Cs8AgAuBr6 (space group Immm) by AM05 (remark: doubtful: it includes the strain energy of another functional's geometry) -> energy relative to the composition-weighted average of Cs4AuBr3 and Cs4AgBr3 in their Cmmm forms 0.311 meV atom⁻¹